compound	system	functional	remark	result
amorphous MoO3 with 4.1 OH per nm² (a model of molybdenum's native oxide)	reaction [C4H9S]* + Ru(tmm)(CO)3 → [C4H9S]Ru(tmm)(CO)2* + CO (Ru(tmm)(CO)3 = tricarbonyl(trimethylenemethane)ruthenium) at a full inhibitor layer of butanethiol (bound by BuSH + OH* → C4H9S* + H2O; 4.1 per nm²), 1.46 nm² cell	r²SCAN+rVV10	not checked against measurements; one patch of a glass that a learned potential made	reaction energy (from the separated reactants to the adsorbed products) 0.91 eV; reaction energy (from the separated reactants to the separated products) 1.09 eV
bare TiN(100)	reaction [C6H6N]* + SiH3(NSi2H6) → NSi2H6* + [C6H6N]SiH3 at a full inhibitor layer of aniline (bound by aniline → C6H6N* + ½ H2; 4.5 per nm²), 1.78 nm² cell	r²SCAN+rVV10	not checked against measurements; other bonds change too	reaction energy (from the separated reactants to the adsorbed products) 2.02 eV; reaction energy (from the separated reactants to the separated products) 0.83 eV
bare WC(0001) with an outermost W layer	reaction Hf(NEtMe)4 → Hf(NEtMe)3* + NEtMe* (Hf(NEtMe)4 = tetrakis(ethylmethylamido)hafnium), 0.88 nm² supercell	r²SCAN+rVV10	not checked against measurements	reaction energy (from the separated reactants to the adsorbed products) -3.29 eV
clean (0001) surface of ruthenium	reaction [C8H17S]* + Ru(tmm)(CO)3 → [C8H17S]Ru(tmm)(CO)2* + CO (Ru(tmm)(CO)3 = tricarbonyl(trimethylenemethane)ruthenium) at a full inhibitor layer of 1-octanethiol (bound by OctSH → C8H17S* + ½ H2; 5.7 per nm²), less one molecule per cell,, 1.57 nm² supercell	optB88-vdW//r²SCAN+rVV10	not checked against measurements; the reference layer relaxed to a lower form	reaction energy (from the separated reactants to the separated products) 0.64 eV
bare Ta(110)	reaction Ru(EtCp)2 → C14H17Ru* + H* (by C-H scission; Ru(EtCp)2 = bis(ethylcyclopentadienyl)ruthenium), 1.23 nm² cell	optB88-vdW//r²SCAN+rVV10	not checked against measurements	reaction energy (from the separated reactants to the adsorbed products) -3.93 eV
clean (0001) surface of cobalt	reaction HfCp2Me2 → C12H15Hf* + H* (by C-H scission; HfCp2Me2 = bis(cyclopentadienyl)dimethylhafnium), 0.84 nm² supercell	RPBE//r²SCAN+rVV10	not checked against measurements; its electronic state is in doubt; other bonds change too	reaction energy (from the separated reactants to the adsorbed products) 1.38 eV
H-passivated 4H-SiC(0001) with one H atom per top-layer Si	reaction Si-H* + Ru(dmbd)(CO)3 → Si-Ru(CO)3(dmbd·H)* (Ru(dmbd)(CO)3 = tricarbonyl(2,3-dimethylbutadiene)ruthenium), 0.98 nm² supercell	ωB97M-V//r²SCAN+rVV10	not checked against measurements; on the hexagonally stacked one of this polytype's two terraces	reaction energy (from the separated reactants to the adsorbed products) 1.08 eV
clean (111) surface of platinum	reaction MoO2(acac)2 → MoO(acac)2* + O* (MoO2(acac)2 = bis(acetylacetonato)dioxomolybdenum), 1.67 nm² supercell	r²SCAN+rVV10	not checked against measurements	reaction energy (from the separated reactants to the adsorbed products) -1.93 eV
α-cristobalite SiO₂(101) at a coverage of 4.9 Cl nm⁻²	reaction RuCp2 → Ru(C5H5)* + C5H5* (opening one of the surface's Si-O bonds; RuCp2 = bis(cyclopentadienyl)ruthenium), 1.63 nm² supercell	rev-vdW-DF2//r²SCAN+rVV10	not checked against measurements; other bonds change too	reaction energy (from the separated reactants to the adsorbed products) 5.33 eV
Mo(110)-(2×1)-O (0.5 ML, threefold hollow sites)	reaction MoO2Cl2 → MoO2Cl* + Cl* at a full inhibitor layer of aniline (bound by aniline → C6H6N* + ½ H2; 3.9 per nm²), 1.82 nm² supercell	optB88-vdW//r²SCAN+rVV10	not checked against measurements; the inhibitors move aside, over an unknown barrier	reaction energy (from the separated reactants to the adsorbed products) 0.26 eV
wurtzite-type CoO(0001) surface with a bridging OH coverage of 5.7 nm⁻² (model of the native oxide of Co)	reaction Ru(tmm)(CO)3 → Ru(tmm)(CO)2* + CO (Ru(tmm)(CO)3 = tricarbonyl(trimethylenemethane)ruthenium) at a full inhibitor layer of aniline (bound by aniline + OH* → C6H6N* + H2O; 3.6 per nm²), 1.40 nm² supercell	HSE06-D3(BJ)//r²SCAN+rVV10	not checked against measurements	reaction energy (from the separated reactants to the adsorbed products) 1.92 eV; reaction energy (from the separated reactants to the separated products) 1.81 eV
non-crystalline HfO₂ with 6.7 surface OH groups per square nanometer	reaction Hf(NMe2)4 → HfC8H24N4(H)* (in which the surface's O-H bond parts, with what it took from the surface in brackets; Hf(NMe2)4 = tetrakis(dimethylamido)hafnium) at a full inhibitor layer of imidazole (bound by imidazole + OH* → C3H3N2* + H2O; 3.3 per nm²), 1.19 nm² supercell	r²SCAN+rVV10	not checked against measurements; one patch of a glass that a learned potential made	reaction energy (from the separated reactants to the adsorbed products) -1.92 eV
H/Ge(100)-(2×1) at one H per dimer atom	reaction Mo(CO)6 → Mo(CO)5* + CO, 1.28 nm² supercell	r²SCAN+rVV10	not checked against measurements	reaction energy (from the separated reactants to the adsorbed products) 0.47 eV; reaction energy (from the separated reactants to the separated products) 0.52 eV; desorption energy of the gaseous product 0.05 eV
non-crystalline Al₂O₃ with 7.2 surface OH groups per square nanometer	reaction [C6H6N]* + GaCl3 → Cl* + [C6H6N]GaCl2 at a full inhibitor layer of aniline (bound by aniline + OH* → C6H6N* + H2O; 4.5 per nm²), 1.11 nm² supercell	ωB97M-V//r²SCAN+rVV10	not checked against measurements; one patch of a glass that a learned potential made; the slab has a lower form	reaction energy (from the separated reactants to the separated products) 0.31 eV
AlN(0001), with NH2 on three in four of the top Al atoms and NH3 on the rest, carrying the product of Mo(cht)(CO)3 → Mo(cht)(CO)2* + CO	reaction Mo(cht)(CO)2* + H2 → Mo(cht)(CO)(H2)* + CO, 1.00 nm² supercell	HSE06-D3(BJ)//r²SCAN+rVV10	not checked against measurements; the polar slab has an unscreened field	reaction energy (from the separated reactants to the adsorbed products) 1.23 eV; reaction energy (from the separated reactants to the separated products) 1.43 eV; desorption energy of the gaseous product 0.21 eV
β-Si3N4(0001) with 6.0 OH and 6.0 NH per nm², carrying the product of O-H* + Ru(PhEt)(Et-chd) → O-Ru(PhEt)(Et-chd·H)*	reaction Ru(PhEt)(Et-chd·H)* + H2 → RuH(PhEt)* + Et-chd·H2, 1.50 nm² supercell	rev-vdW-DF2//r²SCAN+rVV10	not checked against measurements; the slab has a lower form	reaction energy (from the separated reactants to the adsorbed products) 0.77 eV; reaction energy (from the separated reactants to the separated products) 0.65 eV; desorption energy of the gaseous product -0.12 eV